Calculated properties

substitutional N on an O site near the amorphous HfO₂/amorphous SiO₂ interface, d = 1.3 Å from interface 1 into a-HfO₂, local coordination 3 × Hf by TASK (remark: one site in one model; includes a wider rearrangement of the stack; not converged with the cell's size; an unsure charge correction; the same calculation in HSE06 missed its lab check) → (+5/+2) charge transition level above the VBM of amorphous HfO₂ 1.00 eV
baddeleyite-type HfO₂, Mg interstitial defect (Mgᵢ), 1E20 defects/cc, defect charge +2, free-carrier scattering off by HSE06 (partly with r²SCAN force constants) + T-matrix and Boltzmann transport (remark: the same calculation in r2SCAN missed its lab check on dopants that give free carriers; the defect's scattering is probably a little low; the host's anharmonic force constants fit less well than usual) → average phonon-defect scattering rate at 1.5 THz due to force-constant changes only 3.1 ns⁻¹, average phonon-defect scattering rate at 2 THz due to force-constant changes only 11 ns⁻¹, average phonon-defect scattering rate at 3 THz due to force-constant changes only 70 ns⁻¹, average phonon-defect scattering rate at 4 THz due to force-constant changes only 79 ns⁻¹, average phonon-defect scattering rate at 6 THz due to force-constant changes only 120 ns⁻¹, average phonon-defect scattering rate at 8 THz due to force-constant changes only 95 ns⁻¹
formation of RhH(NH₂)₂(PF₃)₃ from RhH(PF₃)₃ and N₂H₄ by gas-phase oxidative addition by ωB97M-V//ωB97X-D3(BJ) (remark: this method missed its lab check on transition metals' reaction enthalpies; a species has a lower, rearranged form; a species is a high-lying quintet, not what would really form) → ΔrH(298 K) 382.7 kJ/mol, Gibbs free energy of reaction at 100 °C and 1 bar 413.6 kJ/mol, Gibbs free energy of reaction at 200 °C and 1 bar 422.7 kJ/mol, Gibbs free energy of reaction at 300 °C and 1 bar 431.3 kJ/mol, Gibbs free energy of reaction at 400 °C and 1 bar 439.6 kJ/mol
near-interface H interstitial in GeO₂/Ge(110), host a-GeO₂, depth from interface 2: 4.8 Å, bonded neighbors: 1 O at q = +1, 1 O at q = -1 by DFT-HSE06 (remark: one site in one model; one charge is only metastable; the H stays a proton, with its electrons on the stack's own atoms; its depth differs with its charge; this method missed its lab check; includes rebonding) → ΔQ between the relaxed geometries of charge states +1 and 0 11.4 amu^½ Å
cadmoselite (CdSe), Au interstitial defect (Auᵢ), chemical potentials referenced to the elemental phases by rev-vdW-DF2 with HSE06 band edges (remark: a lower state may be missing; not checked against measurements) → formation energy with the Fermi level at midgap 1.11 eV, lowest-formation-energy charge state at midgap 1 e
wz-GaN:Be,Sn with 8.33% Be and 8.33% Sn as percentages of all cation sites, zero stress, single Ga₄₀Be₄Sn₄N₄₈ SQS, lowest-energy unconstrained switching path found, 48 f.u. reversed by DFT-r2SCAN (remark: not checked against measurements) → polarization switching barrier 106.8 meV per formula unit
zinc blende Al0.75Sc0.25N with Mg on 4.17% of the cation sites and Hf on 4.17% of the cation sites, stress-free, one quasi-random Al32Sc12Hf2Mg2N48 cell by r²SCAN+rVV10 → volume per cation site 23.19 Å3
a-La₂Hf₂O₇, reaction Hf-O + NH3 → Hf-NH2 + H-O of one molecule with one Hf-O bond, transition state, 2.02 Å bond chosen as representative, attacked HfO_6 site, leaving O bound to 2 Hf and 1 La at 104° and 138° to the reacting bond by r²SCAN+rVV10 (remark: a learned potential made the glass; other bonds change too; the attacked bond doesn't fully break) → Bader effective charge of the Hf being attacked 2.61 e, partial charge (Bader) on the leaving O -1.34 e, AIM charge on the nitrogen atom from the reactant molecule -1.37 e, Bader charge on the transferred H atom 0.54 e
TiSi₂(001) (Strukturbericht C54, clean surface), surface Si atom (bonded to 3 Si and 4 Ti, and to Al of the adsorbate; 0.5 Å below the adsorbate-free surface's top heavy atom) beside reacted AlMeCl2 (inserted into a surface bond), adsorbed at an areal density of 0.64/nm² by r²SCAN+rVV10 (remark: the thin slab distorts; the surface is metastable, as it has a lower form; other products may be lower) → shortest Si-Si bond distance 2.32 Å, max. Si-Si bond distance 2.37 Å, length of the shortest silicon–titanium bond 2.55 Å, maximum Si–Ti bond length 2.89 Å, Si–Al(ads) bond length 2.59 Å
fluorine-on-oxygen substitutional defect in amorphous indium-gallium-zinc oxide (In:Ga:Zn molar ratio of 2:1:2), O site, d(Ga–O) = 1.82, 1.85 Å and d(Zn–O) = 1.98 Å in the defect-free cell by DFT-HSE06 (remark: a learned potential made the glass; not checked against measurements; one site in one model) → Fermi level, counted upwards from the conduction band minimum, at which the ion takes two electrons and parts into a neutral O vacancy and a distant ion (charge +1) 0.82 eV
hydroxylated (101) face of α-cristobalite SiO₂ with 4.9 OH nm⁻² present as single silanols, band of the rock of CH3 bonded to Si (mixed with the antisymmetric Si-C stretch of CH3 bonded to Si; the 2nd highest in wavenumber of 3 such; 2 modes per cell) at the reacting site before the step O-SiMe3* + Sn(NMe2)4 → O-Sn(NMe2)3* + SiMe3(NMe2) (earlier: SiMe3(NMe2) binds at O-H and loses NMe2 as HNMe2), cell area 1.6 nm² by r²SCAN+rVV10 (remark: not checked against measurements) → out-of-plane IR intensity per cell 0.2 km/mol
bond-breaking step MoOF₄* → MoOF₃* + fluorine adatom on molybdenum (110) with a preadsorbed NH density of 10.7 nm⁻², surface cell area 1.12 nm² by harmonic transition-state theory on optB88-vdW//rev-vdW-DF2 (remark: the same calculation in rev-vdW-DF2 missed its lab check on clean surfaces' barriers; the barrier may be too high, as the path starts above the reactants' lowest state; the layer rearranges into a higher form than its reference, and a lower one may exist; may be too fast, as any rise to the separated fragments isn't counted) → log10 kf(200 °C) in s⁻¹ 5.7, log10 kf(300 °C) in s⁻¹ 6.9, log10 kf(400 °C) in s⁻¹ 7.8, log10 of the reactive sticking coefficient at 300 °C, neglecting site blocking by the layer 0.0
amorphous In-Ga-O with In:Ga = 2:1, In atom (bonded to 6 O; 4.00 Å from the defect) at interstitial H (charge +1; as a hydroxyl; nearest metals In at 2.6 Å, In at 2.6 Å, In at 2.8 Å, Ga at 2.8 Å and Ga at 3.0 Å) by DFT-r2SCAN (remark: not checked against measurements; a learned potential made the glass; without the cell's charged background, about 0.2 eV higher per unit of positive charge; with the core hole its sign may differ) → In 1s XPS binding energy shift (initial-state approximation) referenced to the mean of all In sites in the defect-free film 0.15 eV, In 1s binding energy shift in the initial-state approximation, relative to the same atom without the defect -0.02 eV
InGaZnO₄ [P2/m], W replacing In (W_In), Ga and Zn ordered in rows, charge +1, spin 1, on the In site with 6 O at a mean 2.19 Å, about C2h symmetry, nucleus: Zn with 4 O at 1.96 to 2.04 Å, 3.55 Å from the atom with the most spin, mean of 4 alike by DD-PBE0 on HSE06 geometries (remark: sensitive to the k-mesh) → ⁶⁷Zn quadrupolar coupling constant CQ 7.93 MHz, integrated spin magnetization in the atom's Voronoi volume 0.002 electrons
substrate-free ZrO₂ film 5 cation layers thick, cut parallel to the (111) plane of the cubic Fm-3m crystal, 2 substitutional (NH)_O per 45 Å² of each surface by one-shot HSE06 on r²SCAN+rVV10 orbitals and geometries (remark: not checked against measurements; the film left that phase as it relaxed, and what it became depends on the search; sensitive to the arrangement of H; the k-mesh can miss a band edge) → E_vac − E_VBM averaged over both surfaces 6.11 eV, Eea averaged over the two sides 1.57 eV, computed band-gap energy (counting any surface states) 4.54 eV
O vacancy with 2 Al substituting for 2 neighboring Hf near the a-HfO₂/a-InGaZnO₄ interface, 5.7 Å deep in a-HfO₂, measured from interface 1 by DFT-HSE06 (remark: one site in one model; the defect moves or rebonds away from this site; includes a wider rearrangement of the stack; this method missed its lab check) → (+2/0) charge transition level above the VBM of amorphous InGaZnO₄ 1.50 eV
missing aluminum atom near the interface of Al₀.₅Ga₀.₅N coherently grown on GaN(0001), Al₀.₅Ga₀.₅N side, 1.6 Å from interface 1, adjacent GaN (0001) with Ga polarity, 4 N bonded site by DFT-HSE06 (remark: one site in one model; a metastable level; a broken-symmetry spin state; this method missed its lab check) → ε(+1/0) − E_VBM, GaN 0.68 eV, (+1/0) charge transition level below the CBM of GaN 2.53 eV, ε(+1/0) − E_VBM, Al₀.₅Ga₀.₅N 1.00 eV, (+1/0) charge transition level below the CBM of Al₀.₅Ga₀.₅N 3.14 eV
rutile (TiO₂), Mn replacing Ti (Mn_Ti), charge +1, spin 2, about C1 symmetry, nucleus: O with 1 Mn at 1.86 Å and 2 Ti at 1.95 to 1.96 Å, 1.86 Å from the atom with the most spin by DFT-HSE06 (remark: a lower, rearranged state exists) → PAW-sphere p spin population of the atom -0.012 electrons
ZnSe, Cu replacing Zn (Cu_Zn), spin magnetic moments of 1 and 0 μB in charge states 0 and -1, respectively by r²SCAN + one-dimensional multiphonon theory with HSE06 coupling (remark: from an extrapolated curve; other routes probably dominate; such values missed their lab check badly, and real capture can be far faster) → direct multiphonon hole capture cross-section at 300 K, charge state -1 8.7e-17 cm²
the W vacancy on Si-terminated C11b WSi2(112), top atoms shifted to the lowest form found in the cut's own cell by RPBE + transition-state theory with r²SCAN vibrations (remark: the same calculation in r2SCAN missed its lab check on pure metals' adatoms; its lowest form is Si vacancy plus W vacancy plus Si adatom; a lower path may exist; may depend on the cell's size; this form of the face wouldn't be stable in equilibrium; may not be converged with the cell's size; an unusually large prefactor, for which the harmonic approximation is untested) → common logarithm of the surface mass-transport product δD (cm³/s) across [111̄] in stoichiometric material at 100 °C -74.4, common logarithm of the surface mass-transport product δD (cm³/s) across [111̄] in stoichiometric material at 300 °C -50.5, common logarithm of the surface mass-transport product δD (cm³/s) across [111̄] in stoichiometric material at 400 °C -43.9
Zr(NMe2)4 adsorbed on bare GaAs(110), coverage 0.74 per nm², intact by r²SCAN+rVV10 (remark: this method missed its lab check) → electronic adsorption energy ΔE_ads, exothermic negative -2.20 eV
clean Ir(111) single-crystal surface, ordered monolayer of the phosphonic acid C11H23O3P (R-PO(OH)2 → RPO3H* + ½ H2, R = undec-10-enyl), coverage 4.49 molecules nm⁻², 2 per surface cell by BEEF-vdW on rev-vdW-DF2 geometries (remark: not checked against measurements) → work function of the surface without the monolayer 5.72 eV
bare wurtzite ZnO(10-10), surface O atom (bonded to Zn, and to Si of the adsorbate; 1.3 Å above the adsorbate-free surface's top heavy atom) beside the adsorbed product of the step SiH3* → SiH2* + H* (earlier: SiH3(NiPr2) dissociates at its bond to NiPr2), coverage 0.75 per nm² by HSE06 ΔSCF on r²SCAN+rVV10 geometries (remark: its lab check passed, but had no case like this; the product may have lower forms) → O 1s BE (vs. E_vac of the adsorbate-free surface, one-point calibration to experiment) 535.32 eV, oxygen 1s core-electron binding energy shift (ΔCEBE) from the same level in the substrate -0.06 eV
amorphous In-Ga-O with In:Ga = 1:2, Ga atom (neighbours O at 1.83, 1.89, 1.94 and 1.99 Å; nearest metal Ga at 2.91 Å; 1.65 Å from the defect) at an O vacancy (charge +1; the missing O was bonded to 3 Ga; nearest metals Ga at 1.6 Å, Ga at 1.8 Å, Ga at 2.1 Å, In at 3.1 Å and Ga at 3.6 Å) by LAK on r²SCAN geometries (remark: not checked against measurements; a learned potential made the glass; it may ionize in a larger cell; the isotropic part lacks core polarization; this form is never the stable one in HSE06) → ⁶⁹Ga isotropic hyperfine coupling constant 770 MHz, principal ⁶⁹Ga hyperfine coupling constant of smallest magnitude 727 MHz, intermediate-magnitude principal component of the gallium-69 hyperfine interaction 733 MHz, principal ⁶⁹Ga HFCC (largest in magnitude) 849 MHz
V_O defect in the interface region of a-La₂O₃ on a-HfO₂, d = 2.2 Å from interface 2 into a-HfO₂, local coordination 4 × Hf by DFT-HSE06 (remark: one site in one model; a metastable level; the glass itself may hold the carrier; this method missed its lab check) → (-1/-2) charge transition level above the VBM of amorphous HfO₂ 4.82 eV, Ec − E(-1/-2), amorphous HfO₂ 0.73 eV
aqueous cleavage of the Sn-O bond of Sn(CH3)2(OH)-OSn(OH)2CH3 (a cluster model of a tin-oxo resist) by water, hydrolysis in pure water, 3 additional explicit water molecules by ωB97M-V/C-PCM//B3LYP-D4 (remark: this method missed its lab check; the change with temperature is unreliable; rough, as its top isn't a saddle; the metal has fewer neighbors than in many solids, so may react far more easily than its film; the metal may hold too few waters; ωB97M-V's barriers on metals are below measured ones; forms with a further bridge, which can be much lower, were left out) → log10 of the Eyring rate constant per bond (s⁻¹) in pure water at 80 °C 7.0, log10 of the Eyring rate constant per bond (s⁻¹) in pure water at 160 °C 7.0
gas-phase dissociative electron attachment e⁻ + Mg(EtCp)F → Mg(EtCp) + F⁻ by PBE0-D3(BJ)//ωB97X-D3(BJ) (remark: not checked against measurements) → 0 K thermochemical threshold energy 2.65 eV
amorphous In-Zn-O with In:Zn = 1:2, O atom (bonded to 1 In and 3 Zn; 3.66 Å from the defect) at an O vacancy (charge +2; the missing O was bonded to 2 In and 2 Zn; nearest metals In at 2.4 Å, Zn at 2.5 Å, Zn at 2.7 Å, In at 2.8 Å and Zn at 2.9 Å) by DFT-r2SCAN (remark: such values missed their lab check; a learned potential made the glass; includes a lasting rearrangement of the glass; the sign means little, as η is near 1) → ¹⁷O QCC (C_Q) -2.64 MHz, EFG asymmetry parameter η 0.99
4H-SiC, As interstitial defect (Asᵢ), polytype 4H, q = 0, spin-polarized with 1 unpaired electron(s) by PBEsol (partly with r²SCAN force constants) + T-matrix (remark: not checked against measurements; leaves out scattering by the defect's spin or reorientation; from a small supercell, whose images affect the defect strongly; rough, as a distortion around the defect is nearly unstable) → lowest-lying phonon scattering resonance frequency, phase-shift derived, sharp or broad 4.2 THz
F-43m InSb host with germanium incorporated at 3.12% of the indium lattice positions (4.5×10²⁰ cm⁻³), periodically arranged neutral impurities, cell dimensions from r2SCAN+rVV10 for the undoped crystal, no spin-orbit interaction by LAK on r²SCAN geometries (remark: the same calculation in HSE06 missed its lab check) → computed carrier-induced bandgap shift at matched electron density (undoped host, uniform neutralising background) -0.006 eV
protolysis reaction NbI₅(g) + (CH₃)₂NNH₂(g) → Nb(CH₃N(CH₃)NH)I4(g) + HI(g) by PW6B95-D3(BJ)//ωB97X-D3(BJ) (remark: the same calculation in ωB97M-V missed its lab check on activation energies; part of the path wasn't followed, so the barrier may be higher) → activation enthalpy at 298 K relative to the separated reactants on the singlet surface -6.9 kJ/mol
interstitial H near the interface of amorphous Al2O3 on ZnO(11-20), host a-Al₂O₃, depth from interface 1: 1.9 Å, bonded neighbors: 1 O at q = +1, 1 Al at q = -1 by DFT-r2SCAN (remark: one site in one model; one charge is only metastable; the same calculation in HSE06 missed its lab check) → ε(+1/0) − E_VBM, ZnO 4.29 eV, ε(+1/-1) − E_VBM, ZnO 2.56 eV